rhombohedral Pd3Te8 [R-3] | DFT (r2SCAN) | average DOS within approximately ±0.4 eV of the Fermi level: 0.505 states/eV per atom
tetragonal Hf2RhNiCu2Al2 [P-4m2], neutral Hf antisite on the Rh site (HfRh), 32-site supercell, all Δμ = 0 relative to the elemental phases | DFT-PBEsol | formation energy: 3.63 eV
triclinic BaSi7P10 [P1], P-site Se (SeP) (site 3 of 10), sublattice concentration 1/20 | DFT (LDA) (remark: doubtful: it includes the strain energy of another functional's geometry) | substitution energy E_sub: 0.37 eV
orthorhombic MgHg2S3 (100) [Cmc21], thickness t = 6.1 Å | N12 | IP: 5.98 eV